Simulation summary

r2SCAN+rVV10 + spin-orbit coupling predicts that an interstitial of S within the atomic layer of unsupported monolayer 2H-MoSSe (Janus) (remark: the same atoms are lower as another defect; such values missed their lab check) has an E(2+/+) - E_VBM of -0.43 eV, an E_CBM - E(2+/+) of 2.03 eV, an ε(+2/+1) − E_vac of -6.25 eV, an E(+/0) - E_VBM of 0.28 eV, a donor ionization energy (+/0) of 1.32 eV and an ε(+1/0) − E_vac of -5.54 eV.
DFT (r2SCAN) gives the O-site N dopant in amorphous InGaZnO (In/Ga/Zn = 2/1/1) (site: O, original bonds: O–Ga 1.86 Å, O–Ga 1.90 Å, O–In 2.05 Å) (remark: a learned potential made the glass; not checked against measurements, and a related check on crystals missed; one site in one model) an E(+/−) - E_VBM of 0.81 eV.
hybrid DFT (HSE06) gives interstitial C in C (space group Fd-3m) (in its lowest form at each charge) (remark: the spin is unsure) an E(+/0) - E_VBM of 1.09 eV, a dε(+1/0)/dP, referenced to the VBM of 1 meV/GPa and a pressure coefficient of the (+1/0) transition level relative to the conduction band, as depth below the CBM of 4 meV/GPa.
r2SCAN+rVV10 gives B substituting for S in free-standing monolayer 1T-SnS₂ (remark: the same atoms are lower as another defect; such values missed their lab check) an E(2+/+) - E_VBM of 0.03 eV, an E_CBM - E(2+/+) of 1.92 eV, an ε(+2/+1) − E_vac of -7.08 eV, an E(+/−) - E_VBM of 1.16 eV, an E_CBM - E(+/−) of 0.79 eV and an ε(+1/-1) − E_vac of -5.95 eV.
DD-RSH-CAM predicts that Sb on Li's site in ferroelectric LiTaO3 (space group R3c) has an E(4+/2+) - E_VBM of 4.16 eV and an E_CBM - E(4+/2+) of 2.46 eV.
DFT (r2SCAN) gives Si-site Sc (Sc_Si) in β-N₄Si₃ (global-minimum configuration found for each charge state) (remark: not checked against measurements) an acceptor ionization energy (0/−) of 0.16 eV, a dε(0/-1)/dP, referenced to the VBM of 0 meV/GPa and a pressure coefficient of the (0/-1) transition level relative to the conduction band, as depth below the CBM of 15 meV/GPa.
hybrid DFT (HSE06) gives Zn at an interstitial site (Znᵢ) in zinc blende InP (space group No. 216) (remark: a lower state may be missing; this method missed its lab check) an E(2+/+) - E_VBM of 1.26 eV and an E_CBM - E(2+/+) of 0.16 eV.
DD-r2SCAN predicts that Si-site Ir (Ir_Si) in 4H-CSi (h configuration on the Si sublattice, M(q = -1) = 2 μ_B, M(q = -2) = 3 μ_B) has an E(−/2−) - E_VBM of 2.93 eV and an E_CBM - E(−/2−) of 0.57 eV.
r2SCAN with HSE06 band edges predicts that Se-site Si (Si_Se) in zinc blende SeZn (space group No. 216) (remark: a charge may not be stable; an unsure finite-size correction; may be too deep; the host's gap may be too narrow) has an E(4+/2+) - E_VBM of 0.20 eV and an E_CBM - E(4+/2+) of 2.22 eV.
hybrid DFT (HSE06) predicts that Pd on Al's site in zinc-blende AlAs (space group F-43m) (remark: less sure for a partly filled d or f shell) has an E(+/0) - E_VBM of 0.50 eV, a donor ionization energy (+/0) of 1.59 eV, an acceptor ionization energy (0/−) of 0.81 eV, an E_CBM - E(0/−) of 1.28 eV, an E(−/2−) - E_VBM of 1.71 eV and an E_CBM - E(−/2−) of 0.38 eV.
hybrid DFT (HSE06) predicts that Re_Zr in free-standing monolayer β-ZrNCl (remark: depends on the cell's size; such values missed their lab check) has an E(−/2−) - E_VBM of 3.44 eV, an E_CBM - E(−/2−) of -0.55 eV and an ε(-1/-2) − E_vac of -3.99 eV.
r2SCAN with HSE06 band edges predicts that Er substituting for Cu in cuprite Cu2O (remark: spin-orbit coupling matters here, and is left out; may be too deep; the carriers probably lie mostly on the host's atoms; only probably shallow; 4f levels left out) has an E(+/0) - E_VBM of 1.83 eV and a donor ionization energy (+/0) of 0.20 eV.
rev-vdW-DF2 predicts that Hf substituting for Se in free-standing monolayer 1T-HfSe₂ (remark: a carrier spreads over the cell; the same atoms are lower as another defect; such values missed their lab check) has an E(+/0) - E_VBM of 0.25 eV, a donor ionization energy (+/0) of 0.31 eV and an ε(+1/0) − E_vac of -5.44 eV.
hybrid DFT (HSE06) predicts that an adatom of Fe on free-standing monolayer phosphorene (remark: depends on the cell's size; the same atoms are lower as another defect; such values missed their lab check) has an acceptor ionization energy (0/−) of 1.77 eV, an E_CBM - E(0/−) of -0.17 eV and an ε(0/-1) − E_vac of -3.69 eV.
G0W0@r2SCAN + r2SCAN relaxation energies gives a substitutional Re atom (Re_Si) in Si-I (remark: spin-orbit coupling matters here, and is left out; less sure for a partly filled d or f shell; not converged with the cell's size; not checked against measurements) an acceptor ionization energy (0/−) of 0.55 eV. Experimentally, Si (Fd-3m) has a defect level below the conduction band of 0.07 eV (single crystal, for Re, acceptor, DLTS).
r2SCAN with HSE06 band edges predicts that Mo on Al's site in Al7BN8 (space group Cm) (an ordered alloy, on the 4b site with 4 N neighbours at a mean 1.90 Å) (remark: less sure for a partly filled d or f shell; an unsure finite-size correction; the host's gap may be too narrow) has an E(3+/2+) - E_VBM of 1.77 eV and an E_CBM - E(3+/2+) of 3.31 eV.